When Cs₂TiI₄ in Fmmm, orthorhombic is calculated with HSE06 hybrid DFT, the sizes of the largest moments within atomic spheres (Ti) is 1.70 μB.
We ran r2SCAN meta-GGA on YAgSe₂ in P4̄2₁m, tetragonal and found that its elastic constant (C11) is 92.1 GPa, its elastic constant (C12) is 45.2 GPa, its elastic constant (C13) is 43.2 GPa, its elastic constant (C33) is 81.8 GPa, its elastic constant (C44) is 28.9 GPa and its elastic constant (C66) is 42.1 GPa.